Compound  Space group  Theory  Remark  Result
Pt4SnSi3S4  P1, No. 1  LAK  doubtful: it includes the strain energy of another functional's geometry  mixing enthalpy with respect to Pca21 PtSiS and Pca21 PtSnS 37.25 meV/atom
Hf2ZrN2  R-3m, No. 166  HSE12  -  density of electronic states g(E) within roughly 0.2 eV on either side of the Fermi level 0.196 states/eV per atom